At the transition-state theory on r²SCAN+rVV10 level, the reaction Sn-O + H2O → Sn-OH + H-O of one molecule with one Sn-O bond in amorphous ZnSnO3 (at one 2.29 Å bond picked for a low product, with the attacked Sn bonded to 6 O, and the leaving O to 2 Zn and 2 Sn at angles of 97°, 102° and 133° to the bond) (remark: not checked against measurements; a learned potential made the glass; other bonds change too; the attacked bond doesn't fully break; no tunnelling or back reaction) shows a log10 prefactor (s⁻¹, incl. ZPE term, 25 °C) of 15.1, a log10 prefactor (s⁻¹, incl. ZPE term, 400 °C) of 14.1 and a log10 prefactor (s⁻¹, incl. ZPE term, 900 °C) of 13.8.
According to transition-state theory on r²SCAN+rVV10, the reaction Ge-S + NH3 → Ge-NH2 + H-S of one molecule with one Ge-S bond in amorphous GeS2 (at one 2.23 Å bond picked as typical, with the attacked Ge bonded to 4 S, and the leaving S to 2 Ge at an angle of 109° to the bond) (remark: not checked against measurements; a learned potential made the glass; a higher saddle may lie on the way; no tunnelling or back reaction) has a log10 prefactor (s⁻¹, incl. ZPE term, 25 °C) of 15.1, an intrinsic rate constant at 400 °C with the molecule in place at the bond (log10 of the value in s⁻¹) of 7.6, a log10(r/s⁻¹) for the per-bond rate r at 400 °C and an equilibrium gas pressure of 1 bar of -1.7, a log10 prefactor (s⁻¹, incl. ZPE term, 400 °C) of 14.0, an intrinsic rate constant at 900 °C with the molecule in place at the bond (log10 of the value in s⁻¹) of 10.1 and a log10(r/s⁻¹) for the per-bond rate r at 900 °C and an equilibrium gas pressure of 1 bar of 1.5.
At the transition-state theory on r²SCAN+rVV10 level, the reaction Ge-Se + HCl → Ge-Cl + H-Se of one molecule with one Ge-Se bond in glassy GeSe2 (for one representative 2.36 Å Ge–Se bond, attacked Ge coordinated by 4 Se, leaving Se by 2 Ge, Ge–Se–Ge angle 102°) (remark: not checked against measurements; a learned potential made the glass; no tunnelling or back reaction) shows a log10 prefactor (s⁻¹, incl. ZPE term, 25 °C) of 13.6, an intrinsic rate constant at 400 °C with the molecule in place at the bond (log10 of the value in s⁻¹) of 8.4, a log10(r/s⁻¹) for the per-bond rate r at 400 °C and an equilibrium gas pressure of 1 bar of -2.5, a log10 prefactor (s⁻¹, incl. ZPE term, 400 °C) of 13.3, an intrinsic rate constant at 900 °C with the molecule in place at the bond (log10 of the value in s⁻¹) of 10.4 and a log10(r/s⁻¹) for the per-bond rate r at 900 °C and an equilibrium gas pressure of 1 bar of 1.1.
At the transition-state theory on r²SCAN+rVV10 level, the reaction Nb-O + HF → Nb-F + H-O of one molecule with one Nb-O bond in glassy Nb2O5 (for one representative 1.83 Å Nb–O bond, attacked Nb coordinated by 5 O, leaving O by 2 Nb, Nb–O–Nb angle 136°) (remark: not checked against measurements; a learned potential made the glass; other bonds change too; the attacked bond doesn't fully break; a higher saddle may lie on the way; no tunnelling or back reaction) shows a log10 prefactor (s⁻¹, incl. ZPE term, 25 °C) of 13.7, a log10 prefactor (s⁻¹, incl. ZPE term, 400 °C) of 12.7 and a log10 prefactor (s⁻¹, incl. ZPE term, 900 °C) of 12.4.
At the transition-state theory on r²SCAN+rVV10 level, the reaction Si-O + HBr → Si-Br + H-O of one molecule with one Si-O bond in amorphous SiOCN with 11% H (modelled as Si40O40N18C10H14) (at one 1.61 Å bond picked as typical, with the attacked Si bonded to 2 O, 1 N and 1 C, and the leaving O to 2 Si at an angle of 152° to the bond) (remark: not checked against measurements; the glass is a bond-switching model; the attacked bond doesn't fully break; no tunnelling or back reaction) shows a log10 prefactor (s⁻¹, incl. ZPE term, 25 °C) of 10.5, an intrinsic rate constant at 400 °C with the molecule in place at the bond (log10 of the value in s⁻¹) of -6.1, a log10(r/s⁻¹) for the per-bond rate r at 400 °C and an equilibrium gas pressure of 1 bar of -9.4, a log10 prefactor (s⁻¹, incl. ZPE term, 400 °C) of 11.3, an intrinsic rate constant at 900 °C with the molecule in place at the bond (log10 of the value in s⁻¹) of 1.5 and a log10(r/s⁻¹) for the per-bond rate r at 900 °C and an equilibrium gas pressure of 1 bar of -3.0.
According to transition-state theory on r²SCAN+rVV10, the reaction Si-N + H2S → Si-SH + H-N of one molecule with one Si-N bond in glassy Si2N2O (one 1.87 Å Si–N bond selected for low transition-state and low product energies, attacked Si with 1 O and 3 N neighbours, leaving N with 3 Si neighbours at 89° and 153° to the bond) (remark: not checked against measurements; a learned potential made the glass; a higher saddle may lie on the way; no tunnelling or back reaction) has a log10 prefactor (s⁻¹, incl. ZPE term, 25 °C) of 13.4, an intrinsic rate constant at 400 °C with the molecule in place at the bond (log10 of the value in s⁻¹) of 4.7, a log10(r/s⁻¹) for the per-bond rate r at 400 °C and an equilibrium gas pressure of 1 bar of -7.1, a log10 prefactor (s⁻¹, incl. ZPE term, 400 °C) of 12.7, an intrinsic rate constant at 900 °C with the molecule in place at the bond (log10 of the value in s⁻¹) of 7.9 and a log10(r/s⁻¹) for the per-bond rate r at 900 °C and an equilibrium gas pressure of 1 bar of -2.1.
At the transition-state theory on r²SCAN+rVV10 level, the reaction Se-Se + H2 → Se-H + H-Se of one molecule with one Se-Se bond in amorphous As2Se3 (at one 2.37 Å bond picked for a low product, with the attacked Se bonded to 1 Se and 1 As, and the leaving Se to 1 Se and 1 As at an angle of 97° to the bond) (remark: not checked against measurements; a learned potential made the glass; other bonds change too; no tunnelling or back reaction) shows a log10 prefactor (s⁻¹, incl. ZPE term, 25 °C) of 12.6, an intrinsic rate constant at 400 °C with the molecule in place at the bond (log10 of the value in s⁻¹) of -0.1, a log10(r/s⁻¹) for the per-bond rate r at 400 °C and an equilibrium gas pressure of 1 bar of -7.4, a log10 prefactor (s⁻¹, incl. ZPE term, 400 °C) of 12.2, an intrinsic rate constant at 900 °C with the molecule in place at the bond (log10 of the value in s⁻¹) of 4.9 and a log10(r/s⁻¹) for the per-bond rate r at 900 °C and an equilibrium gas pressure of 1 bar of -1.4.
At the transition-state theory on r²SCAN+rVV10 level, the reaction Si-CH3 + CH3OH → Si-OCH3 + CH4 of one molecule with one Si-CH3 bond in Si22C22O33H66 model of organosilicate glass (SiCOH) with a methyl-to-silicon ratio of 1 (attack on Si bonded to 3 O and 1 C, cleaving one 1.85 Å bond to C that carries 3 H and 1 Si, at 111°, 111° and 112° to that bond, site chosen for low product energy) (remark: not checked against measurements; the glass is a bond-switching model; no tunnelling or back reaction) shows a log10 prefactor (s⁻¹, incl. ZPE term, 25 °C) of 14.2, an intrinsic rate constant at 400 °C with the molecule in place at the bond (log10 of the value in s⁻¹) of 0.9, a log10(r/s⁻¹) for the per-bond rate r at 400 °C and an equilibrium gas pressure of 1 bar of -7.4, a log10 prefactor (s⁻¹, incl. ZPE term, 400 °C) of 13.0, an intrinsic rate constant at 900 °C with the molecule in place at the bond (log10 of the value in s⁻¹) of 5.7 and a log10(r/s⁻¹) for the per-bond rate r at 900 °C and an equilibrium gas pressure of 1 bar of -2.2.
At the transition-state theory on r²SCAN+rVV10 level, the reaction Si-N + HBr → Si-Br + H-N of one molecule with one Si-N bond in glassy Si4O5N2 (one typical site, r(Si–N) = 1.73 Å, CN of attacked Si = 2 O + 2 N, CN of leaving N = 3 Si, θ(Si–N–Si) = 107°, 129° from the reacting bond) (remark: not checked against measurements; a learned potential made the glass; the highest of 2 saddles; the attacked bond doesn't fully break; no tunnelling or back reaction) shows a log10 prefactor (s⁻¹, incl. ZPE term, 25 °C) of 12.4, an intrinsic rate constant at 400 °C with the molecule in place at the bond (log10 of the value in s⁻¹) of -2.9, a log10(r/s⁻¹) for the per-bond rate r at 400 °C and an equilibrium gas pressure of 1 bar of -7.0, a log10 prefactor (s⁻¹, incl. ZPE term, 400 °C) of 12.2, an intrinsic rate constant at 900 °C with the molecule in place at the bond (log10 of the value in s⁻¹) of 3.4 and a log10(r/s⁻¹) for the per-bond rate r at 900 °C and an equilibrium gas pressure of 1 bar of -1.7.